First-principles data

formula, case, theory, remark, result
porous low-k organosilicate glass (SiCOH) with two methyl groups per three Si atoms (simulated as Si27C18O45H54), "one NH3 molecule, saddle point at one cell's diffusion bottleneck, centred 1.75 Å from the closest atom of the pristine glass, with a shortest contact of 2.25 Å (H–H)", r2SCAN+rVV10, "the glass is a bond-switching model; one of the path's saddles is unconfirmed, so the barrier may be too low", highest harmonic frequency of the guest (host atoms fixed) 3570 1/cm; rigid-host harmonic frequency ω of guest mode 2 (in descending order of frequency) 3560 1/cm; 3rd highest harmonic frequency of the guest (host atoms fixed) 3440 1/cm; 4th highest harmonic eigenfrequency of the guest with the glass immobilised 1650 1/cm; 5th highest harmonic eigenfrequency of the guest with the glass immobilised 1640 1/cm; 6th highest harmonic eigenfrequency of the guest with the glass immobilised 1050 1/cm
densified amorphous SiO2, "one Ne atom, at one cell's lowest site, centred 3.02 Å from the nearest atom of the undisturbed glass, closest contacts Ne to O 3.03 Å and Ne to O 3.03 Å, at rest", r2SCAN+rVV10, the glass is a bond-switching model, highest harmonic frequency of the guest (host atoms fixed) 80 1/cm; rigid-host harmonic frequency ω of guest mode 2 (in descending order of frequency) 70 1/cm; 3rd highest harmonic frequency of the guest (host atoms fixed) 40 1/cm